First-principles data

a Ga vacancy near the interface of HfO2 on GaN(0001), 1.6 Å into the GaN from interface 2, the N face, (000-1), of GaN against HfO2, at a site bonded to 4 N, Fermi level at the VBM of GaN, against α-Ga | HSE06 (remark: one site in one model; the defect moves or rebonds away from this site; includes a wider rearrangement of the stack; not converged with the cell's size; a hybrid's energy for a metal is a doubtful reference; not checked against measurements) | E_form(q = +4): -2.01 eV
CH2C(CH2)NH on the Al/Cu-terminated η2-CuAl(001) surface, with a the longest and b the shortest cell axis | RPBE//rev-vdW-DF2 (remark: the same calculation in rev-vdW-DF2 missed its lab check) | formation energy E_f with respect to gaseous CH4, NH3 and H2: 2.85 eV
W on Ga's site near the interface of amorphous HfO2 on amorphous InGa3Zn2O8, 0.9 Å into the amorphous InGa3Zn2O8 from interface 2, at a site bonded to 4 O, Fermi level at the VBM of amorphous InGa3Zn2O8, against bcc W and α-Ga | HSE06 (remark: one site in one model; includes a wider rearrangement of the stack; not converged with the cell's size; a hybrid's energy for a metal is a doubtful reference; not checked against measurements) | E_form(q = +3): -7.09 eV
SiHI2 on the PF3-modified Mo3Si(110) slab (silicon termination, initial PF3 surface density 3.7 per nm²), surface cell area 1.35 nm² | rev-vdW-DF2 (remark: this method missed its lab check on clean surfaces; the layer rearranges into a higher form than its reference, and a lower one may exist; an adsorbed state may be short-lived) | formation energy E_f with respect to gaseous HI, SiH4 and H2: -2.48 eV | adsorption energy penalty vs. the clean surface (positive = weaker binding): 0.85 eV
CHCCHCHCHCC* on Rh(100) | r2SCAN+rVV10//rev-vdW-DF2 (remark: the same calculation in rev-vdW-DF2 missed its lab check) | ΔE_form (ref. CH4(g) and H2(g)): 6.54 eV
AlClI adsorbed on Al-terminated NiAl(100) | rev-vdW-DF2 (remark: this method missed its lab check; some starts fell apart, so it may be short-lived) | formation energy referenced to solid Al and gas-phase HCl, HI and H2: -3.82 eV
interstitial F in non-crystalline Ga-Zn oxide of metal ratio Ga:Zn = 2:1, site where it relaxes to a fluoride ion in the -1 charge state, F coordinated to Ga (2.05 Å) and Zn (2.05 Å), Fermi level at the CBM, relative to ½F2 | HISS (remark: a learned potential made the glass; not checked against measurements; one site in one model; includes a lasting rearrangement of the glass) | E_form, charge state -1: -4.63 eV
atomic Al adsorbed on Al/Rh-terminated RhAl(110) precovered with 8.9 O per nm², 1.01 nm² cell | optB88-vdW//rev-vdW-DF2 (remark: the same calculation in rev-vdW-DF2 missed its lab check on clean surfaces; the surface itself rearranges; may include a further rebuilding of the surface) | ΔEf (reference: Al(s)): -2.25 eV | adsorption energy penalty vs. the clean surface (positive = weaker binding): -1.61 eV
atomic N surface species on the Al-terminated (10-11) face of Ni2Al3 | optB88-vdW//rev-vdW-DF2 (remark: the same calculation in rev-vdW-DF2 missed its lab check) | ΔE_form (ref. NH3(g) and H2(g)): -1.42 eV
oxygen vacancy near the interface of germanium (001) with HfO2, 3.5 Å into the amorphous HfO2 from interface 2, the lower (001) face of Ge against HfO2, at a site bonded to 3 Hf, Fermi level at the VBM of Ge, against O2 molecules | HSE06 (remark: one site in one model; a lower structure may be missing; not checked against measurements) | E_form(q = +2): 2.22 eV
near-interface O interstitial in SiO2/Si(111), 2.9 Å into the amorphous SiO2 from interface 1, bonded to 1 O + 1 Si at charge 0, bonded to 2 Si at charge -2, Fermi level at the VBM of Si, against O2 molecules | HSE06 (remark: one site in one model; includes a wider rearrangement of the stack; not checked against measurements) | E_form(q = -2): 1.81 eV
atomic H on the (0001) facet of Ru precovered with 1.9 N,N′-dimethylacetamidinate ligands per square nanometre, 1.59 nm² cell, Me-amd: N,N'-dimethylacetamidinate | RPBE//rev-vdW-DF2 (remark: the same calculation in rev-vdW-DF2 missed its lab check on clean surfaces) | formation energy referenced to gas-phase H2: -0.60 eV
C on Hf's site near the interface of amorphous HfO2 on amorphous SiO2, 0.1 Å into the amorphous SiO2 from interface 2, at a site bonded to 7 O, Fermi level at the VBM of amorphous HfO2, against graphite and hcp Hf | HSE06 (remark: one site in one model; includes a wider rearrangement of the stack; a hybrid's energy for a metal is a doubtful reference; not checked against measurements) | E_form(q = +1): 7.08 eV
ruthenium monosilicide (RuSi) (Pm-3m), V_Ru^0 defect | PBEsol on r2SCAN geometries (remark: not checked against measurements) | E_f (bulk Ru reference): 2.03 eV
vacant Si site near the interface between a SiO2 overlayer and Si0.75Ge0.25(001) constrained to the in-plane lattice of Si, d = 5.0 Å from interface 1 into Si0.75Ge0.25, Ge_1Si_3 coordination, Fermi level at the Si0.75Ge0.25 valence-band maximum, Si reference | HSE06 (remark: one site in one model; a nearby site is lower; a lower state of another sort isn't counted; not converged with the cell's size; not checked against measurements) | E_form(q = 0): 3.52 eV
F on O's site in amorphous Ga-Zn oxide (Ga:Zn = 5:1), mean over sites, Fermi level at the conduction band minimum, against ½F2 and ½O2 | HISS (remark: a learned potential made the glass; not checked against measurements) | E_form, charge state +1: 0.53 eV | E_form, charge state -1: 0.04 eV
cyclo[CH2CH2CHCHCH] on the Al-terminated D0₂₃-ZrAl3 (110) facet | optB88-vdW//rev-vdW-DF2 (remark: the same calculation in rev-vdW-DF2 missed its lab check) | ΔE_form (ref. CH4(g) and H2(g)): 4.20 eV
atomic H adsorbed on Si-terminated PtSi(011) (axes b < a < c) precovered with 2.5 H per nm², 1.58 nm² cell | r2SCAN+rVV10//rev-vdW-DF2 (remark: the same calculation in rev-vdW-DF2 missed its lab check on clean surfaces) | formation energy referenced to gas-phase H2: -0.81 eV | adsorption energy penalty vs. the clean surface (positive = weaker binding): 0.01 eV
CH2CCHNH adsorbed on the Al/Cu-terminated (101) surface of θ-CuAl2 | r2SCAN+rVV10//rev-vdW-DF2 (remark: the same calculation in rev-vdW-DF2 missed its lab check) | formation energy E_f with respect to gaseous CH4, NH3 and H2: 3.40 eV
O vacancy near the amorphous SiO2/β-Ga2O3(-201) interface, 0.9 Å into the β-Ga2O3 from interface 2, at a site bonded to 3 Ga, Fermi level at the VBM of β-Ga2O3, against O2 molecules | HSE06 (remark: one site in one model; not converged with the cell's size; not checked against measurements) | E_form(q = +2): -0.69 eV
interstitial Cl in amorphous In-Ga oxide (In:Ga = 1:2), at a site where it rests at charge -1 as a chloride ion, with Cl bonded to Ga at 2.18 Å, Fermi level at the conduction band minimum, against ½Cl2 | HSE06 (relaxed in HSE06) (remark: a learned potential made the glass; not checked against measurements; one site in one model; includes a lasting rearrangement of the glass) | E_form, charge state -1: -0.67 eV
N vacancy close to the GaN(1-100)/Si3N4 interface, 1.6 Å into the GaN from interface 2, at a site bonded to 4 Ga, Fermi level at the VBM of GaN, against N2 molecules | r2SCAN (remark: one site in one model; a charge may be bound only by the small cell; not checked against measurements) | E_form(q = -3): 13.12 eV
oxygen interstitial (O_i) in the vicinity of the monolayer WS2/a-HfO2 interface, 3.7 Å into the amorphous HfO2 from interface 2, bonded to 2 Hf at charge 0, bonded to 4 Hf at charge -2, Fermi level at the VBM of monolayer WS2, against O2 molecules | HSE06+D3(BJ) (remark: one site in one model; its depth differs with its charge; not checked against measurements) | E_form(q = -1): 2.12 eV
HfHCl2/HfN(100) with mixed Hf/N termination | rev-vdW-DF2 (remark: this method missed its lab check) | formation energy with Hf(s), HCl(g) and H2(g) as reference states: -4.97 eV
Ge on Si's site near the interface of SiO2 on the polar faces of 4H-SiC, 1.4 Å into the 4H-SiC from interface 2, the C face, (000-1), of 4H-SiC against SiO2, at a site bonded to 4 C, Fermi level at the VBM of 4H-SiC, against Ge and Si | r2SCAN (remark: one site in one model; not checked against measurements) | E_form(q = 0): 1.37 eV
near-interface H interstitial in HfSiO4/Si(001), 0.1 Å into the amorphous HfSiO4 from interface 2, the lower (001) face of Si against HfSiO4, bonded to 2 Si at charge +1, bonded to 1 Si at charge -1, Fermi level at the VBM of Si, against H2 molecules | HISS (remark: one site in one model; not checked against measurements) | E_form(q = +1): -0.01 eV | E_form(q = 0): 0.92 eV | E_form(q = -1): 1.97 eV
SiH2Cl adsorbed on Si-terminated MnP-type RhSi(011) (axes b < a < c) precovered with 4.4 CH2CHCH2 per nm², surface cell area 1.58 nm² | r2SCAN+rVV10//rev-vdW-DF2 (remark: the same calculation in rev-vdW-DF2 missed its lab check on clean surfaces; the layer rearranges into a higher form than its reference, and a lower one may exist) | formation energy E_f with respect to gaseous SiH4, HCl and H2: -1.51 eV
interstitial-type O defect near the boundary of non-crystalline HfO2 on non-crystalline In3GaZn2O8, 5.1 Å inward from interface 1 in amorphous HfO2, bonded to 2 Hf + 1 O at q = 0 and to 3 Hf at q = -2, Fermi level at a-In3GaZn2O8 VBM, chemical potentials from O2 molecules | HSE06 (remark: one site in one model; not checked against measurements) | E_form(q = 0): 0.75 eV | E_form(q = -2): 3.04 eV
N on O's site in amorphous In-Zn oxide (In:Zn = 5:1), at an O site originally bonded to In at 2.05 Å, In at 2.09 Å, In at 2.09 Å, Fermi level at the conduction band minimum, against ½N2 and ½O2 | r2SCAN (remark: a learned potential made the glass; not checked against measurements, and a related check on crystals missed; a single hole may be bound too weakly; one site in one model; may include the glass's own relaxation) | E_form, charge state 0: 4.56 eV
vacant oxygen site near the boundary between the Al2O3 overlayer and indium-terminated InAs(001), 3.2 Å into the amorphous Al2O3 from interface 2, the lower cation-terminated (001) face of InAs against Al2O3, at a site bonded to 3 Al, Fermi level at the VBM of InAs, against O2 molecules | r2SCAN (remark: one site in one model; includes a wider rearrangement of the stack; a nearby site is lower; a lower state of another sort isn't counted; a lower structure may be missing; not checked against measurements) | E_form(q = +2): 2.74 eV
interstitial-type O defect near the boundary of non-crystalline ZrO2 on non-crystalline Al2O3, 5.5 Å inward from interface 1 in amorphous Al2O3, bonded to 2 Al + 1 O at q = 0 and to 4 Al at q = -2, Fermi level at a-ZrO2 VBM, chemical potentials from O2 molecules | HSE06 (remark: one site in one model; includes a wider rearrangement of the stack; not converged with the cell's size; not checked against measurements) | E_form(q = 0): 1.39 eV
HCOO(ad) on an Ir(111) slab preloaded with 1.9 acac ligands per nm², 1.61 nm² cell, acac: acetylacetonate | RPBE//rev-vdW-DF2 (remark: the same calculation in rev-vdW-DF2 missed its lab check on clean surfaces) | formation energy E_f with respect to gaseous H2O, CH4 and H2: 2.10 eV